With DFT-HSE06, we obtain for C18H14O2 (P-1) a computed band gap of 2.79 eV.

With DFT-HSE06, we obtain for C16H8N2 (P-1) a computed band gap of 2.00 eV.